- isolated neutral S–Ir diatomic system, lowest-lying state found, measured from the free-atom dissociation limit: scalar-relativistic Hartree-Fock (remark: not checked against measurements; lacks spin-orbit coupling, which matters here) interaction energy ΔE_int at 1.6 Å 5.422 eV, interaction energy ΔE_int at 1.8 Å 0.190 eV, interaction energy ΔE_int at 2 Å -1.254 eV
- silicon occupying an interior nitrogen site in suspended monolayer WSi2N4: DFT-HSE06 (remark: the same atoms are lower as another defect; such values missed their lab check) (0/-1) charge transition level above the VBM 0.59 eV, (0/-1) charge transition level below the CBM 2.05 eV, defect level ε(0/-1) with respect to the vacuum level -4.89 eV
- reaction Rh(Cp)* → Rh* + (Cp)* on Rh(111) precovered with 7.9 CO per nm², 1.01 nm² of surface per periodic cell: r²SCAN+rVV10//rev-vdW-DF2 (remark: the same calculation in rev-vdW-DF2 missed its lab check on clean surfaces' barriers; a lower path may have been missed; DFT didn't follow the whole path; the slab's lower magnetic state isn't used) activation energy from the adsorbed reactant 1.37 eV, reverse barrier referenced to the products adsorbed separately 1.06 eV
- amorphous Al2O3 with 7.2 OH per nm², Cl atom (bonded to Hf; accepting 3 H bonds from O) of intact adsorbed HfCp2Cl2, coverage 0.90 per nm²: PBEsol ΔSCF on r²SCAN+rVV10 geometries (remark: its lab check passed, but had no case like this; one small patch, and a learned potential made the glass; the surface is metastable, as it has a lower form) binding energy E_b of the chlorine 2p3/2 level with respect to the vacuum level of the surface without adsorbates (calibrated to one measured line) 203.47 eV
- clean (100) surface of silicon with p(2×2) ordering of buckled dimers, O atom (in CHO2; bonded to C) of reacted HCOOH (split into CHO2 (on Si) and H (on Si)), adsorbate coverage of 0.85 per nm²: PBEsol ΔSCF on r²SCAN+rVV10 geometries (remark: other products may be lower; less sure, as electrons probably drifted into a level that the hole pulls down) binding energy E_b of the oxygen 1s level with respect to the vacuum level of the surface without adsorbates (calibrated to one measured line) 536.88 eV
- PF* → F* + P* on Ni-terminated δ-Ni2Si(100) (b < a < c setting): harmonic transition-state theory on rev-vdW-DF2 (remark: this method missed its lab check on barriers; the surface itself rearranges) log10 of the reverse rate constant in s⁻¹ at 300 °C, per site at unit coverages 2.3
- wurtzite AlN with 16.7% In on the cation sublattice, the In atoms filling neighboring basal planes in turn, fully relaxed Al40In8N48 supercell: r²SCAN+rVV10 (remark: not checked against measurements) a-axis lattice constant 3.169 Å, cell length c 5.130 Å
- polar orthorhombic Hf0.5Zr0.5O2 (space group 29) with cation-site Ga at 6.25% and compensating O vacancies on 1.56% of the O sublattice, biaxially strained (-2%) (001) film, one Hf15Zr15Ga2O63 special quasi-random supercell, monodomain state, direction 1 the long axis and direction 3 the polar axis, with P measured from fluorite: r²SCAN+rVV10 e33^clamped-ion 0.62 C/m2, internal-relaxation part of the piezoelectric stress coefficient e33 -1.09 C/m2, clamped-ion elastic constant C33 464 GPa
- monoclinic (P21/c) ZrO2 where La and Ga occupy 3.12% and 3.12% of the cation sites and compensating vacancies occupy 1.56% of the O sites, cell and ions relaxed to zero stress, single Zr30LaGaO63 SQS cell: DFT-PBEsol orientationally averaged static dielectric constant, clamped cell 21.2, smallest principal static relative permittivity, strain-clamped 17.9, intermediate principal component of the static permittivity tensor (clamped) 22.2, maximum principal static dielectric constant, strain-clamped 23.6
- fluorinated β-Ga2O3(010), with 11.6 F per nm², ligand transfer F* + SiHCl(CH3)2 → Cl* + SiHF(CH3)2, which hands Cl to a top Ga atom (originally bonded to 3 F and 2 O), 1.37 nm² cell: r²SCAN+rVV10 (remark: the ligand ends on another atom; the surface is metastable, as it has a lower form) difference in zero-point vibrational energy between the separated products and the separated reactants 0.00 eV
- otherwise clean Si(001)-2x1, the first atom's dimer partner being one Sn atom, reaction H* + H* → H2(g) (recombinative desorption) at neighbouring atoms of two dimers in one row (Si-H and Si-H), cell cross-section 2.36 nm² parallel to the surface: HSE06-D3(BJ)//r²SCAN+rVV10 (remark: not checked against measurements) net reaction energy to the desorbed, separated products 1.80 eV, reaction energy to the adsorbed products, before desorption 1.68 eV, energy required to desorb the gaseous product 0.12 eV
- a-SiO2 slab with 4.1 surface OH per nm², reaction OH* + HCOOH → O2CH* + H2O, A = 1.45 nm², P = 10 Pa: transition-state theory on rev-vdW-DF2//r²SCAN+rVV10 (remark: this method missed its lab check on sticking probabilities; a higher saddle may lie on the way; an unconfirmed saddle; one patch of a glass that a learned potential made; other bonds change too; the slab has a lower form; with estimated vibrations) log₁₀ of the net reaction rate per surface site (s⁻¹) at 150 °C, side reactions ignored -2.7, log₁₀ of the net reaction rate per surface site (s⁻¹) at 250 °C, side reactions ignored -2.4, log₁₀ of the net reaction rate per surface site (s⁻¹) at 350 °C, side reactions ignored -2.2, log₁₀ of the net reaction rate per surface site (s⁻¹) at 450 °C, side reactions ignored -2.0
- (111) slab in vacuum with 5 cation layers cleaved from bulk cubic HfO2 (space group P-43m), at -4.5% biaxial strain, bare, held to its symmetry: r²SCAN+rVV10 (remark: not checked against measurements; keeps its phase only while its symmetry is held) mean bond length of oxygen with 3 cation neighbours on the positively polarised face 2.14 Å, ⟨q_Bader⟩ of O_3c at the positive polar surface -1.33 e, mean bond length of oxygen with 4 cation neighbours on the positively polarised face 2.16 Å, ⟨q_Bader⟩ of O_4c at the positive polar surface -1.34 e
- a-Si3N4 with an areal density of 4.3 per nm² for NH2 and 4.3 per nm² for NH, reaction [C2H3O2]* + HfCpCl3 → Cl* + [C2H3O2]Hf(C5H5)Cl2 (HfCpCl3 = trichloro(cyclopentadienyl)hafnium) at a full inhibitor layer of acetic acid (bound by AcOH + NH2* → C2H3O2* + NH3; 4.3 per nm²), less one molecule per cell,, cell footprint 1.16 nm²: ωB97M-V//r²SCAN+rVV10 (remark: not checked against measurements; its edge-sharing tetrahedra may be unusually reactive; one patch of a glass that a learned potential made; the slab has a lower form) transition-state energy referenced to the reactants at infinite separation 0.34 eV, reaction barrier from the adsorbed state 2.05 eV, ΔE_r for forming the adsorbed products from the non-interacting reactants -0.84 eV, reaction energy from the separated reactants to the separated products 0.15 eV
- the gas-phase dissociation ZrCpCl2 → ZrCl2 + Cp: r²SCAN-D4//ωB97X-D3(BJ) (remark: not checked against measurements) bond strength (BDE, 0 K) 4.58 eV
- InGaZnO4 (amorphous), O atom (neighbours Zn at 1.87 Å (which has 4 O), Zn at 1.92 Å (4 O), Zn at 1.94 Å (4 O), Zn at 2.14 Å (5 O); 2.47 Å from the defect) at interstitial H (charge -1; as H on metal; nearest metals Zn at 1.7 Å, Zn at 1.7 Å, Zn at 2.6 Å, Zn at 2.8 Å and Zn at 3.3 Å): HSE06 ΔSCF on r²SCAN geometries (remark: not checked against measurements; a learned potential made the glass; usually not the lowest form at this charge; includes a lasting rearrangement of the glass; without the cell's charged background, about 0.2 eV higher per unit of positive charge) ΔBE(O 1s) relative to the O mean in the defect-free film -0.73 eV
- substitutional As on one Al site 1.1 Å below the Al-terminated Al3Ti(110) surface: r²SCAN+rVV10 on rescaled rev-vdW-DF2 geometries (remark: the same calculation in rev-vdW-DF2 missed its lab check on pure metals) reaction energy of As-for-Al substitution by AsH3 gas, with 3/2 H2(g) and solid Al as by-products -1.12 eV, E_seg (vs. equivalent site 4.0 Å deep, negative when this site is preferred) -0.10 eV
- an extra Sr atom in amorphous Al2O3, Fermi level at mid-gap: r²SCAN+rVV10 on r²SCAN geometries (remark: not checked against measurements; a learned potential made the glass) energetically favoured charge state 2 e
- bare cobalt(0001), reaction Hf(NMe2)4 → C8H23HfN4* + H* (by C-H scission; Hf(NMe2)4 = tetrakis(dimethylamido)hafnium) at a full inhibitor layer of (dimethylamino)trimethylsilane (bound by SiMe3(NMe2) → SiC5H14N* + ½ H2; 2.0 per nm²), cell footprint 1.47 nm²: rev-vdW-DF2//r²SCAN+rVV10 (remark: not checked against measurements; the inhibitors move aside, over an unknown barrier) ΔE_r for forming the adsorbed products from the non-interacting reactants -0.10 eV
- zinc-blende AlAs (F-43m), Cl on As's site, charge +2, no free-carrier scattering, 1e20 defects/cm³: PBEsol (partly with r²SCAN force constants) + T-matrix and Boltzmann transport (remark: the same calculation in r2SCAN missed its lab check on dopants that give free carriers; rough, as an atom is too loosely held to be harmonic) lattice thermal conductivity κ_L at 300 K in the mass-only approximation for defect scattering 54.0 W/(m·K)
- SiCl2I2/TiSi(210) adsorption system (Si-terminated surface, crystal axes chosen so that b < c < a): optB88-vdW//rev-vdW-DF2 (remark: the same calculation in rev-vdW-DF2 missed its lab check; an adsorbate has partly split; some starts fell apart, so it may be short-lived) surface binding energy of the adsorbate, E_b (negative if bound) -2.13 eV, formation energy referenced to gas-phase HCl, SiH4, HI and H2 -5.08 eV
- an isolated pair of neutral Sc and Pd atoms, lowest electronic state found, relative to the separate atoms: scalar-relativistic MP2 (remark: not checked against measurements) interaction energy ΔE_int at 1.3 Å 23.99 eV, interaction energy ΔE_int at 1.5 Å 6.114 eV, interaction energy ΔE_int at 1.6 Å 2.020 eV, interaction energy ΔE_int at 1.8 Å -1.792 eV, interaction energy ΔE_int at 2 Å -2.854 eV
- surface reaction TiNI2(ads) + H(ads) → TiNI(ads) + HI(ads) on N/Ti-terminated TiN(100): harmonic transition-state theory on r²SCAN+rVV10//rev-vdW-DF2 (remark: the same calculation in rev-vdW-DF2 missed its lab check on barriers; a lower minimum than the products' lies just after the saddle; only an estimate, as no saddle converged) log10 of the reverse rate constant in s⁻¹ at 300 °C, per site at unit coverages 13.1
- reaction Ru(cyclo[CCHCHCHCH])(Cp)* → Ru(Cp)* + cyclo[CCHCHCHCH]* on Ru(10-15): RPBE//rev-vdW-DF2 (remark: this method puts whole depositions too far uphill) ΔE_rxn (species adsorbed separately) -0.79 eV